Within DD-PBE0 on HSE06 geometries, Cl on C's site next to Sc on Si's site in 4H-SiC (space group P63mc) (4H polytype, charge +1, spin 1/2, on the quasi-cubic site of C and the quasi-cubic site of Si, about Cs symmetry, nucleus: Si with 4 C at 1.87 to 1.90 Å, 3.15 Å from the atom with the most spin, mean of 2 alike) is found to have a spin-up minus spin-down electron count in the atom's Voronoi cell of 0.019 electrons. Cd on Ga's site next to Mg on Ga's site in zinc-blende GaP (space group F-43m) (charge -1, spin 1/2, about Cs symmetry, nucleus: P with 2 Ga at 2.30 to 2.31 Å, 1 Mg at 2.49 Å and 1 Cd at 2.52 Å, with the most spin) was studied in PBEsol on HSE06 geometries, where its spin-up minus spin-down electron count in the atom's Voronoi cell equals 0.213 electrons. Within PBEsol on HSE06 geometries, a defect pair of Y-site Ca and Y-site Ca in cubic yttrium sesquioxide (space group Ia-3, #206) (charge -1, spin 1/2, on the Y site with 6 O at a mean 2.28 Å and the Y site with 6 O at a mean 2.28 Å, about C1 symmetry, nucleus: Y with 6 O at 2.25 to 2.29 Å, 2.29 Å from the atom with the most spin) (remark: this charge is never the stable one) is found to have a spin-up minus spin-down electron count in the atom's Voronoi cell of -0.010 electrons. Within r2SCAN on HSE06 geometries, a defect pair of Si-site Hf and Si-site Sn in alpha-quartz silicon(IV) oxide (space group P3221, #154) (charge -1, spin 1/2, about C1 symmetry, nucleus: Hf with 4 O at 1.87 to 1.94 Å, part of the defect, 3.49 Å from the atom with the most spin) (remark: a lower, rearranged state exists) is found to have a spin-up minus spin-down electron count in the atom's Voronoi cell of 0.002 electrons. Within hybrid DFT (HSE06), Ti-site Co in anatase titanium(IV) oxide (charge -1, spin 2, about Cs symmetry, nucleus: Co with 6 O at 1.88 to 2.09 Å, part of the defect and with the most spin) is found to have a spin-up minus spin-down electron count in the atom's Voronoi cell of 3.211 electrons, a s-projected spin magnetization within the atom's PAW sphere of 0.001 electrons, a local p-channel spin population (PAW-sphere projection) of 0.011 electrons and a Nd↑ − Nd↓ in the atom's PAW sphere of 3.168 electrons. A defect pair of a substitutional Zn atom and a Cr interstitial in diamond cubic elemental silicon (space group Fd-3m, #227) (charge +1, spin 3/2, about C3v symmetry, nucleus: Si with 3 Si at 2.36 Å, 1 Zn at 2.55 Å and 1 Cr at 2.61 Å, 2.61 Å from the atom with the most spin, mean of 3 alike) was studied in hybrid DFT (HSE06) (remark: may be spin-contaminated), where its spin-up minus spin-down electron count in the atom's Voronoi cell equals -0.111 electrons, its s-projected spin magnetization within the atom's PAW sphere equals -0.011 electrons, its local p-channel spin population (PAW-sphere projection) equals -0.056 electrons and its Nd↑ − Nd↓ in the atom's PAW sphere equals 0.002 electrons. A defect pair of As-site N and Ga-site Sn in zinc-blende gallium monoarsenide (space group F-43m, #216) (charge 0, spin 1/2, about C3v symmetry, nucleus: Ga with 4 As at 2.46 Å, 10.39 Å from the atom with the most spin, mean of 3 alike) was studied in DD-PBE0 on HSE06 geometries (remark: a mean over unlike nuclei or directions), where its spin-up minus spin-down electron count in the atom's Voronoi cell equals 0.007 electrons. Within PBEsol on HSE06 geometries, Hf-site Ti in hafnium(IV) silicate (space group I41/amd, #141) (charge -2, spin 1, about Cs symmetry, nucleus: Ti with 8 O at 2.12 to 2.71 Å, part of the defect and with the most spin) is found to have a spin-up minus spin-down electron count in the atom's Voronoi cell of 1.580 electrons. Within DD-PBE0 on HSE06 geometries, Ag on Hf's site in monoclinic HfO2 (space group P21/c) (charge 0, spin 1/2, about C1 symmetry, nucleus: Hf with 7 O at 2.04 to 2.26 Å, 2.1 Å from the atom with the most spin) is found to have a spin-up minus spin-down electron count in the atom's Voronoi cell of -0.007 electrons. Zr-site W in monoclinic zirconium(IV) oxide (space group P21/c, #14) (charge +1, spin 1/2, about C1 symmetry, nucleus: Zr with 7 O at 2.05 to 2.27 Å, 3.44 Å from the atom with the most spin) was studied in PBEsol on HSE06 geometries, where its spin-up minus spin-down electron count in the atom's Voronoi cell equals 0.011 electrons. Within PBEsol on HSE06 geometries, a defect pair of Ga-site Cd and N-site P in hexagonal gallium mononitride (charge 0, spin 1/2, about Cs symmetry, nucleus: P with 3 Ga at 2.22 to 2.23 Å and 1 Cd at 2.42 Å, part of the defect and with the most spin) is found to have a spin-up minus spin-down electron count in the atom's Voronoi cell of 0.398 electrons. Within DD-PBE0 on HSE06 geometries, a defect pair of Hf-site Sr and Hf-site W in hafnium zirconate (space group Pc, #7) (polar orthorhombic phase, Hf and Zr in alternate (001) planes, charge -2, spin 1, about C1 symmetry, nucleus: Zr with 7 O at 2.04 to 2.25 Å, 3.43 Å from the atom with the most spin) is found to have a spin-up minus spin-down electron count in the atom's Voronoi cell of 0.005 electrons. Al on Si's site next to Ti on Si's site in beta-Si3N4 (space group P63/m) (charge 0, spin 1/2, about C1 symmetry, nucleus: Ti with 4 N at 1.83 to 1.89 Å, part of the defect, 4.48 Å from the atom with the most spin) was studied in hybrid DFT (HSE06), where its spin-up minus spin-down electron count in the atom's Voronoi cell equals -0.001 electrons and its Nd↑ − Nd↓ in the atom's PAW sphere equals -0.001 electrons. Within r2SCAN on HSE06 geometries, Si on La's site next to a vacancy of O in hexagonal La2O3 (space group P-3m1) (charge 0, spin 1/2, on the O site with 4 La at a mean 2.39 Å, about Cs symmetry, nucleus: La with 6 O at 2.38 to 2.76 Å, with the most spin, mean of 2 alike) (remark: this charge is never the stable one) is found to have a spin-up minus spin-down electron count in the atom's Voronoi cell of 0.187 electrons. Si-site Cr in disilicon dinitride oxide (space group Cmc21, #36) (charge +1, spin 1/2, about C1 symmetry, nucleus: Si with 1 O at 1.61 Å and 3 N at 1.71 to 1.77 Å, 3.02 Å from the atom with the most spin) was studied in hybrid DFT (HSE06), where its spin-up minus spin-down electron count in the atom's Voronoi cell equals 0.008 electrons, its s-projected spin magnetization within the atom's PAW sphere equals 0.003 electrons, its local p-channel spin population (PAW-sphere projection) equals 0.006 electrons and its Nd↑ − Nd↓ in the atom's PAW sphere equals 0.001 electrons. A defect pair of O-site N and O-site N in rutile tin(IV) oxide (space group P42/mnm, #136) (charge +2, spin 1, about C1 symmetry, nucleus: Sn with 6 O at 2.04 to 2.07 Å, 4.58 Å from the atom with the most spin) was studied in PBEsol on HSE06 geometries, where its spin-up minus spin-down electron count in the atom's Voronoi cell equals 0.000 electrons. Within r2SCAN on HSE06 geometries, a defect pair of P-site N and P-site O in zinc-blende indium monophosphide (space group F-43m, #216) (charge 0, spin 1/2, about Cs symmetry, nucleus: P with 4 In at 2.55 to 2.60 Å, 4.44 Å from the atom with the most spin, mean of 2 alike) is found to have a spin-up minus spin-down electron count in the atom's Voronoi cell of 0.016 electrons.